DFT results

## zinc-blende Ge₀.₅Si₀.₅, point defect Crᵢ, ordered configuration, +1 charge state, 5 unpaired spins, carrier scattering excluded, defect density 1e20 cm⁻³
r2SCAN + T-matrix and Boltzmann transport results
remark: this method missed its lab check on dopants that give free carriers; leaves out scattering by the defect's spin or reorientation; the real, disordered material conducts heat much less well
phonon thermal conductivity at 300 K with mean free paths limited to 20 nm by boundary scattering: 8.24 W/mK
phonon thermal conductivity at 300 K with mean free paths limited to 100 nm by boundary scattering: 17.7 W/mK
phonon thermal conductivity at 300 K with mean free paths limited to 1000 nm by boundary scattering: 33.8 W/mK

## amorphous In-Ga-Zn oxide (In:Ga:Zn = 3:1:1), O atom (bonded to 3 In; 3.07 Å from the defect) at an O vacancy holding one H (charge -1; as H on metal; the missing O was bonded to 2 In and 1 Ga; nearest metals In at 2.0 Å, Ga at 2.2 Å, In at 2.3 Å, In at 3.4 Å and Ga at 3.6 Å)
DFT-r2SCAN results
remark: not checked against measurements; a learned potential made the glass; metals trap two of the electrons, and in HSE06 such forms are almost never as stable as charge +1; without the cell's charged background, about 0.2 eV higher per unit of positive charge; with the core hole its sign may differ
initial-state oxygen 1s core-electron binding energy minus its mean value in the film without defects: -0.61 eV
O 1s binding energy shift without final-state effects, relative to the same atom in the absence of the defect: -0.43 eV

## isolated Cu adatom on Al(111) with 25% Pd in the top layer
RPBE results
remark: not checked against measurements; a lower route may have been missed; a lower site may have been missed; the adatom is metastable, as it's lower once it enters or rearranges the surface; the adatom is partly embedded, or the surface buckles under it; probably depends on the cell's size; the added element's arrangement is assumed
adatom migration barrier for hopping in the most favourable direction: 0.415 eV
adatom–substrate atom exchange barrier: 0.213 eV

## monoclinic ZrO₂ in P2₁/c, point defect Bi(Zr), charge 0, spin 1/2, about C1 symmetry, nucleus: O with 2 Zr at 2.05 to 2.14 Å and 1 Bi at 2.13 Å, 2.13 Å from the atom with the most spin
DD-PBE0 on HSE06 geometries results
remark: this charge is never the stable one
¹⁷O Fermi contact term: -44.7 MHz
anisotropic part b of the ¹⁷O hyperfine interaction (A∥ = a_iso + 2b): -18.1 MHz
¹⁷O quadrupolar coupling constant C_Q: -4.12 MHz
Voronoi spin population of the atom: 0.107 electrons